crystal, space group, system, method, remark, result
"aqueous-phase Si–N bond cleavage by H2O, aided by ethylenediamine, in the SiN_x model cluster Si(OH)3-NH2", -, "microsolvated by 3 extra waters, 1 mol/L etchant, associative route", ωB97M-V/SMD//B3LYP-D4, this method missed its lab check, "Gibbs energy of the reactant complex relative to the separated reactants (25 °C) 7.4 kJ/mol; Gibbs energy of the first transition state relative to the separated reactants (Si-O forms and H transfer, 25 °C) 42.0 kJ/mol; Gibbs energy of the first intermediate relative to the separated reactants (adduct, 25 °C) 8.5 kJ/mol; Gibbs energy of the second intermediate relative to the separated reactants (adduct, 25 °C) -12.3 kJ/mol; Gibbs energy of the third transition state relative to the separated reactants (Si-N breaks, 25 °C) 3.0 kJ/mol; Gibbs energy of the product complex relative to the separated reactants (25 °C) -37.2 kJ/mol"
elementary step SiClI2* + * → SiI2* + Cl* on tetragonal MoSi2(112) with Si termination, -, -, harmonic transition-state theory on rev-vdW-DF2, this method missed its lab check on barriers; the saddle is mainly another motion than the bond's breaking, log10 of the forward rate constant in s⁻¹ (200 °C) 10.1; log10 of the forward rate constant in s⁻¹ (300 °C) 10.5; log10 of the forward rate constant in s⁻¹ (400 °C) 10.7
non-crystalline In–Ga–Zn oxide with [In]:[Ga]:[Zn] = 1:3:6, -, "O atom (bonded to 1 Ga and 3 Zn; 2.96 Å from the defect) at an O vacancy holding one H (charge -1; as H on metal; the missing O was bonded to 1 In, 1 Ga and 1 Zn; nearest metals Ga at 2.1 Å, Zn at 2.3 Å, Zn at 3.1 Å, In at 3.4 Å and Zn at 3.5 Å)", LAK on r²SCAN geometries, "such values missed their lab check; a learned potential made the glass; it may ionize in a larger cell; metals trap two of the electrons, and in HSE06 such forms are almost never as stable as charge +1", quadrupole coupling C_Q of ¹⁷O -1.56 MHz
"the aqueous conversion of [MoO2(C2O4)(H2O)2] (distorted octahedral, singlet, ligand bound by 2 carboxyl O) to [MoO2(C2HO4)(OH)(H2O)2] (octahedral, singlet, ligand bound by 1 carboxyl O, protonated at carboxyl O)", -, "balanced by liquid water; ligand, in any protonation state: oxalate", PBE0-D3(BJ)/SMD//B3LYP-D4 with no outer waters, not checked against measurements, standard Gibbs energy change at 25 °C 13.4 kJ/mol
"monoclinic (P21/c) HfO2 with Y on 6.25% of the cation sites and compensating vacancies on 1.56% of the O sites, with the dopants filling adjacent cation planes in turn, normal to the polar phase's c axis", -, "stress-free, Hf30Y2O63 cell", r²SCAN+rVV10, not checked against measurements, shortest edge of the pseudocubic cell 5.122 Å; middle edge of the pseudocubic cell 5.191 Å; longest edge of the pseudocubic cell 5.287 Å
"amorphous Si3N4 film surface with NH2 and NH site densities of 4.3 and 4.3 nm⁻², respectively", -, "reaction N-H* + Mo(NtBu)2(NMe2)2 → N-Mo(NtBu)2(NMe2)* + HNMe2 (Mo(NtBu)2(NMe2)2 = bis(tert-butylimido)bis(dimethylamido)molybdenum), 2.33 nm² of surface per supercell", rev-vdW-DF2//r²SCAN+rVV10, not checked against measurements; its edge-sharing tetrahedra may be unusually reactive; one patch of a glass that a learned potential made; the gaseous product is hardly bound there; the slab has a lower form, reaction energy (from the separated reactants to the adsorbed products) -0.53 eV
polar orthorhombic (Pca21) Hf0.5Zr0.5O2 with Co on 6.25% of the cation sites and compensating vacancies on 3.12% of the O sites, -, "stress-free, one quasi-random Hf15Zr15Co2O62 cell", HSE06 on r²SCAN+rVV10 geometries, not checked against measurements, calculated band gap (counting any defect levels) 4.1 eV
gaseous NbOF⁻, -, "quartet, anion of: fluorooxoniobium", ωB97X-D3(BJ), a ground state's spin is unsure, zero-point energy 0.100 eV
the 180° domain wall on (110) in polar orthorhombic (Pca21) Hf0.5Zr0.5O2, -, "with the tetragonal pattern kept and the polar layers shifted by half a cell, cations ordered in planes that alternate along c", r²SCAN+rVV10, -, mean bond length of Zr (inside a domain) 2.160 Å; mean bond length of Hf (inside a domain) 2.144 Å; mean bond length of Zr (at the wall) 2.188 Å; mean bond length of Hf (at the wall) 2.198 Å; mean bond length of Hf (at the moving wall's transition state) 2.164 Å; mean bond length of Zr (at the moving wall's transition state) 2.177 Å
non-crystalline In–Ga–Zn oxide with [In]:[Ga]:[Zn] = 4:1:1, -, "In atom (neighbours O at 2.13, 2.15, 2.17 and 2.24 Å; H at 1.77 Å; nearest metal In at 3.08 Å; 1.77 Å from the defect) at interstitial H (charge -1; as H on metal; nearest metals In at 1.8 Å, In at 2.5 Å, In at 2.9 Å, Zn at 3.3 Å and Zn at 3.5 Å)", HSE06 ΔSCF on r²SCAN geometries, "not checked against measurements; a learned potential made the glass; usually not the lowest form at this charge; includes a lasting rearrangement of the glass; without the cell's charged background, about 0.2 eV higher per unit of positive charge", core-level In 3d binding-energy shift (relative to its element's mean in the defect-free film) -0.26 eV
La4RuCd, F-43m, r2SCAN structure, r²SCAN + Boltzmann transport with a constant mean free path, "this method missed its lab check; the bands' parts of the mean Hall coefficient nearly cancel, so unequal scattering could change even its sign", ordinary weak-field Hall coefficient at 295 K (negative if electron-like) -0.298 ×10⁻¹⁰ m³/C
gaseous NC4H8, -, name: the neutral radical of the pyrrolidino ligand, PBE0-D3(BJ)//ωB97X-D3(BJ), not checked against measurements, vertical ionization energy 8.99 eV; adiabatic ionization energy (the cation is rearranged) 5.30 eV; vertical electron affinity -0.04 eV; anion vertical detachment energy 0.66 eV
cation-terminated In0.5Ga0.5As(001)/Al2O3 heterostructure, -, O atom (bonded to 4 Al at 1.76 to 2.28 Å; 6.3 Å into the amorphous Al2O3 from the interface) in a stack, PBEsol ΔSCF on HSE06 geometries, atoms' shifts narrowly missed their lab check; one small model of the interface; the alloy is an ordered stand-in, core-level O 1s binding-energy shift (relative to the mean line inside the amorphous Al2O3) -0.35 eV; initial-state part of the O 1s shift (relative to the mean line inside the amorphous Al2O3) -0.19 eV; final-state (screening) part of the O 1s shift (relative to the mean line inside the amorphous Al2O3) -0.16 eV
zinc-blende BP, F-43m, "F on P's site, charge +1, 1 unpaired electron, F relaxed off the site, no free-carrier scattering, 1e20 defects/cm³", r²SCAN + T-matrix and Boltzmann transport, this method missed its lab check on dopants that give free carriers; leaves out scattering by the defect's spin or reorientation, mean phonon-defect scattering rate from the force-constant change alone (1.5 THz) 0.35 ns⁻¹; mean phonon-defect scattering rate from the force-constant change alone (2 THz) 1.3 ns⁻¹; mean phonon-defect scattering rate from the force-constant change alone (3 THz) 27 ns⁻¹; mean phonon-defect scattering rate from the force-constant change alone (4 THz) 120 ns⁻¹; mean phonon-defect scattering rate from the force-constant change alone (6 THz) 140 ns⁻¹; mean phonon-defect scattering rate from the force-constant change alone (8 THz) 150 ns⁻¹
wurtzite gallium(III) nitride, -, "Ga-on-N antisite, charge -1, spin 1/2, about Cs symmetry, nucleus: N with 4 Ga at 1.92 to 1.96 Å, 3.28 Å from the atom with the most spin, mean of 4 alike", r²SCAN on HSE06 geometries, in a test radical the isotropic part was over 25% off the all-electron value, isotropic ¹⁴N hyperfine coupling a 18.0 MHz; axial ¹⁴N hyperfine coupling b (A∥ = a + 2b) 2.71 MHz
the aqueous oxidation of the Si-B bond of Si(OH)3-BH3⁻ (a cluster model of boron-doped silicon) by H2O2, -, "3 further explicit waters, etchant at 1 mol/L, one-step oxidation", ωB97M-V/SMD//B3LYP-D4, "this method missed its lab check; B3LYP-D4 and ωB97M-V disagree, so the saddle may be misplaced; probably too high, as this functional overestimates saddles with a long O-O bond", "Gibbs energy barrier at 25 °C (largest rise from the reactants or any minimum reached first) 143.2 kJ/mol; log10 of the Eyring rate per bond in s⁻¹ (25 °C, 1 mol/L of etchant) -12.3; log10 of the second-order Eyring rate constant per bond in L mol⁻¹ s⁻¹ (25 °C, dilute limit) -12.3"
"acetic acid adsorbed on Si(100)-(2×1), with one Cl on each dimer atom", -, "intact molecule, surface coverage 0.85 nm^-2", r²SCAN+rVV10, not checked against measurements, adsorption energy (negative if bound) -0.30 eV
non-crystalline In–Ga–Zn oxide with [In]:[Ga]:[Zn] = 3:1:1, -, "O atom (neighbours In at 2.01 Å (which has 5 O), In at 2.06 Å (5 O), In at 2.08 Å (6 O); 2.86 Å from the defect) at an O vacancy holding one H (charge +1; as H on metal; the missing O was bonded to 3 In; nearest metals In at 2.0 Å, In at 2.1 Å, In at 2.2 Å, In at 3.2 Å and Ga at 3.6 Å)", DFT-r2SCAN, "not checked against measurements; a learned potential made the glass; without the cell's charged background, about 0.2 eV higher per unit of positive charge; with the core hole its sign may differ", initial-state O 1s binding-energy shift (relative to its element's mean in the defect-free film) -0.41 eV; initial-state O 1s binding-energy shift (relative to the same atom without the defect) 0.26 eV
V3B4, Immm, -, RPBE + Boltzmann transport, the same calculation in r2SCAN missed its lab check, phonon-limited resistivity at 673 K (along a) 26.3 μΩ cm; phonon-limited resistivity at 673 K (along b) 35.1 μΩ cm; phonon-limited resistivity at 673 K (along c) 32.8 μΩ cm; phonon-limited resistivity at 673 K (averaged over directions) 30.9 μΩ cm
"aqueous conversion of [SrCl(OH)(H2O)5] (distorted pentagonal bipyramidal, singlet) to [SrCl(OH)(H2O)3] (trigonal bipyramidal, singlet)", -, water in the balanced reaction taken as liquid, PBE0-D3(BJ)/SMD//B3LYP-D4 with no outer waters, not checked against measurements, standard Gibbs energy change at 25 °C 16.5 kJ/mol
bare Cu(111), -, "tetrakis(dimethylamido)hafnium adsorbed on a full inhibitor layer of methanesulfonic acid (bound by MeSO3H → CH3SO3* + ½ H2; 5.4 per nm²), less one molecule per cell,, 1.48 nm² cell", r²SCAN+rVV10, "not checked against measurements; the inhibitors move aside, over an unknown barrier; the reference layer relaxed to a lower form", molecular adsorption energy (negative if bound) -1.28 eV
the gas-phase dissociation CHFCl⁺ → CFCl⁺ + H, -, -, ωB97M-V//ωB97X-D3(BJ), not checked against measurements, dissociation energy at 0 K 4.95 eV
rutile germanium oxide, "P42/mnm, No. 136", Sb replacing Ge, DFT-HSE06, a further charge may be stable; this method missed its lab check, highest stable charge 1 e; lowest stable charge 0.00 e
formation of Ni(SiH2Cl)Cl from NiCl2 and SiH2 via gas-phase insertion, -, -, ωB97M-V//ωB97X-D3(BJ), "this method missed its lab check on transition metals' reaction enthalpies; a species has a lower, rearranged form; the bond is only partly broken in the product", reaction enthalpy at 298 K -214.7 kJ/mol; Gibbs energy of reaction at 100 °C and 1 bar -158.4 kJ/mol; Gibbs energy of reaction at 200 °C and 1 bar -143.4 kJ/mol; Gibbs energy of reaction at 300 °C and 1 bar -128.5 kJ/mol; Gibbs energy of reaction at 400 °C and 1 bar -113.7 kJ/mol